When dissolved Rh in IrO2 [P42/mnm] (rich limits set by the pure elements or spontaneous vacancies, ignoring other compounds) is calculated with PBEsol on r2SCAN geometries (remark: the same calculation in r2SCAN missed its lab check), the equilibrium activation energy of diffusion by Ir vacancies, from its most stable site (Ir-rich) is 7.49 eV and the equilibrium activation energy of diffusion by Ir vacancies, from its most stable site (O-rich) is 4.83 eV.